First-principles data

VBr2Cl (Ama2) by HSE12 -> calculated bandgap energy 2.35 eV
NbCuS3 (R-3) by evGW0@r2SCAN -> calculated bandgap energy 0.51 eV
UCdBa2O6 (Fm-3m) by HSE -> calculated bandgap energy 3.68 eV
Cs3SO4H (P-43m), uniaxially strained by +2% along [111] by TASK -> calculated bandgap energy 5.26 eV
GaCoCu2Se4 (Fmm2), moments aligned ↑↑↓ by AM05 -> calculated bandgap energy 0.00 eV
AlFeCo (I4mm) by PBEsol+DMFT -> calculated bandgap energy 0.00 eV
ordered Zn0.25Hg0.75S (R3m) by HSE -> calculated bandgap energy 0.82 eV
ordered Hf0.75Zr0.25O2 (I-42m), +2% biaxial strain parallel to (001), zero out-of-plane strain by HSE06@PBE -> calculated bandgap energy 6.10 eV
Rb2Na3Br5 (C2/m) by WC -> calculated bandgap energy 3.99 eV
ordered Mg0.125Hg0.875Te (I-42m), in the MgCd7Te8 lattice by r2SCAN0 -> calculated bandgap energy 0.92 eV
Cu2Cd3Ca2 (C2/m) by r²SCAN -> calculated bandgap energy 0.00 eV
VLuAsO (Pmma) by HSE -> calculated bandgap energy 1.19 eV
Zn3AuSr2 (Imm2) by WC -> calculated bandgap energy 0.00 eV
HgSnAs (C2) by N12-SX -> calculated bandgap energy 0.00 eV
Co5IrWTa (Amm2) by HSE -> calculated bandgap energy 0.00 eV
LiSbF6 (Fm-3m) by HSE -> calculated bandgap energy 7.46 eV
Ga7PAs2Sb4 (R3m) by HSE -> calculated bandgap energy 0.00 eV
NiN4H6O4 (C2/m) by HSE -> calculated bandgap energy 3.62 eV
ordered WSe1.2Te0.8 (P-3m1) by HISS -> calculated bandgap energy 0.00 eV
Pt7Ni4 (P-1), +2% biaxial strain in the (010) plane by GGA-PBEsol -> calculated bandgap energy 0.00 eV
Al4IrRh3 (P4/mmm), ε_biax = -2% in the (110) plane by LDA -> calculated bandgap energy 0.00 eV
Sn2ZrTe6 (P-31c) by HSEsol -> calculated bandgap energy 0.00 eV
Rh2LaSi2 (I4/mmm), in the URh2Si2 lattice by AM05 -> calculated bandgap energy 0.00 eV
Mn3Ge (Pm-3m), uniaxially strained by -1.5% along [001] by WC -> calculated bandgap energy 0.00 eV; vs experiment: unstrained Mn3Ge (phase not stated): band gap 0 eV (a metal, no gap)